- zinc-blende BN, defect pair of silicon on the boron site and a boron-site vacancy, charge -1, spin 1/2, about Cs symmetry, nucleus: B with 4 N at 1.52 to 1.58 Å, 1.52 Å from the atom with the most spin, mean of 2 alike: r2SCAN on HSE06 geometries quadrupole coupling eQVzz/h of ¹¹B 0.45 MHz, net spin on the atom (in its Voronoi cell) -0.009 electrons